Computed values

| crystal | space group | theory | result |
|---|---|---|---|
| Sn₂IrBaGe | I4mm | r2SCAN meta-GGA | ⟨q_Bader⟩(Ba) 1.25 e; ⟨q_Bader⟩(Ir) -1.32 e; ⟨q_Bader⟩(Sn) 0.21 e; ⟨q_Bader⟩(Ge) -0.35 e |
| PuNaK₂F₆ | P2₁/c | r²SCAN+U | ⟨q_Bader⟩(K) 0.89 e; ⟨q_Bader⟩(Na) 0.91 e; ⟨q_Bader⟩(Pu) 2.26 e; ⟨q_Bader⟩(F) -0.83 e |
| PdRh2Te2 | Ibam | r2SCAN meta-GGA | ⟨q_Bader⟩(Pd) -0.21 e; ⟨q_Bader⟩(Rh) -0.17 e; ⟨q_Bader⟩(Te) 0.28 e |
| Ga₂Au₂ZrSc | P6̄m2 | r2SCAN meta-GGA | ⟨q_Bader⟩(Sc) 1.58 e; ⟨q_Bader⟩(Zr) 1.69 e; ⟨q_Bader⟩(Au) -1.46 e; ⟨q_Bader⟩(Ga) -0.17 e |